First-principles data

compound, symmetry, system, method, remark, result
SrAg4SbBi, "R3m, No. 160", -, DFT (r2SCAN), -, density of states N(E) averaged over approximately E_F ± 0.4 eV 0.148 states/eV per atom
Hf2Mn, "Fd-3m, No. 227", "neutral Hf vacancy defect (14-fold site), cell size N_atoms = 24", DFT (LDA), -, density of states N(E) averaged over approximately E_F ± 0.4 eV 1.076 states/eV per atom; DOS spin polarization near E_F -6.19 %; net μ_spin per cell 2.764 μB; largest single-site spin moment (m_max) 1.011 μB
Al8C3Si2Ge, Cm, -, DFT-PBEsol, -, density of states N(E) averaged over approximately E_F ± 0.4 eV 0.197 states/eV per atom
RuIrW2O10, "Cm, No. 8", -, DFT-PBE, -, density of states N(E) averaged over approximately E_F ± 0.4 eV 0.233 states/eV per atom
Sn2Cu5Te7, C2, "In substituting for Cu (site 2 of 3), 20% In", DFT-PBEsol, -, density of states N(E) averaged over approximately E_F ± 0.4 eV 0.321 states/eV per atom
Pd12ZrGe2Si3, "P-6, No. 174", -, DFT-PBEsol, -, density of states N(E) averaged over approximately E_F ± 0.4 eV 0.233 states/eV per atom
Si2CGe, "R3m, No. 160", "Sb incorporated on the Si sublattice (3-fold site), x_Sb = 7.14%", DFT (LDA), -, density of states N(E) averaged over approximately E_F ± 0.4 eV 0.139 states/eV per atom
ordered PtGe0.125Si0.875, "Pm, No. 6", "As incorporated on the Si sublattice (site 1 of 5), x_As = 14.3%", PBE+SOC, -, density of states N(E) averaged over approximately E_F ± 0.4 eV 0.300 states/eV per atom
Zr3Ti4NbN8, "Pm, No. 6", "S incorporated on the N sublattice (site 3 of 8), x_S = 6.25%", vdW-DF-C09, -, density of states N(E) averaged over approximately E_F ± 0.4 eV 0.385 states/eV per atom
IrO2, "Pa-3, No. 205", "In incorporated on the Ir sublattice, 1 of 8 replaced", DFT (r2SCAN), -, density of states N(E) averaged over approximately E_F ± 0.4 eV 0.588 states/eV per atom
IrPdGe, "P4/nmm, No. 129", -, DFT-PBE, "doubtful: the average over energy may be far from the value at the Fermi level itself, and can even change the other way", density of states N(E) averaged over approximately E_F ± 0.4 eV 0.677 states/eV per atom
Bi2RuFeO6, "R3, No. 146", -, AM05, not the ground state, density of states N(E) averaged over approximately E_F ± 0.4 eV 0.626 states/eV per atom; DOS spin polarization near E_F -29.86 %; largest single-site spin moment (m_max) 3.702 μB
B2 CoAl, Pm-3m, "neutral Co vacancy, 32-atom cell", DFT-PBEsol, -, density of states N(E) averaged over approximately E_F ± 0.4 eV 0.454 states/eV per atom
Hf6TaC7, C2/m, "B substituting for C (site 3 of 4), 7.14% B", DFT-PBE, -, density of states N(E) averaged over approximately E_F ± 0.4 eV 0.184 states/eV per atom
Ag2Al5, "R-3m, No. 166", "neutral N interstitial defect, cell size N_atoms = 28", DFT-PBE, -, density of states N(E) averaged over approximately E_F ± 0.4 eV 0.337 states/eV per atom
Ta3Ti, Fm-3m, -, DFT-PBE, -, density of states N(E) averaged over approximately E_F ± 0.4 eV 1.593 states/eV per atom
CoNiSi4, "P4/mmm, No. 123", -, DFT-PBEsol, -, density of states N(E) averaged over approximately E_F ± 0.4 eV 0.202 states/eV per atom
MoW2N3, "P31c, No. 159", "Sn incorporated on the W sublattice (site 1 of 2), 1 of 12 replaced", DFT (r2SCAN), -, density of states N(E) averaged over approximately E_F ± 0.4 eV 0.425 states/eV per atom
Si3C, "Pmn21, No. 31", "N incorporated on the C sublattice, 1 of 8 replaced", GFN1-xTB (tight binding), -, density of states N(E) averaged over approximately E_F ± 0.4 eV 0.179 states/eV per atom
ordered Ba0.5Sr0.5TaO3, "P4/mmm, No. 123", -, DFT (r2SCAN), -, density of states N(E) averaged over approximately E_F ± 0.4 eV 0.238 states/eV per atom
B2 MgAg, -, -, DFT-PBEsol, "doubtful: the average over energy may be far from the value at the Fermi level itself, and can even change the other way", density of states N(E) averaged over approximately E_F ± 0.4 eV 0.293 states/eV per atom
Zr2CS MAX phase, "P63/mmc, No. 194", -, DFT (r2SCAN), -, density of states N(E) averaged over approximately E_F ± 0.4 eV 0.230 states/eV per atom
ordered W0.5Mo0.5N, "P3m1, No. 156", "O incorporated on the N sublattice (site 4 of 4), 1 of 16 replaced", r²SCAN+rVV10, -, density of states N(E) averaged over approximately E_F ± 0.4 eV 0.391 states/eV per atom
TiNbRu2, "P4/mmm, No. 123", "Mn incorporated on the Ru sublattice, 1 of 16 replaced", DFT-PBEsol, doubtful, density of states N(E) averaged over approximately E_F ± 0.4 eV 0.737 states/eV per atom